Computed values

nickel orthosilicate [Fd-3m, #227] by revM06 -> computed band gap 7.4 eV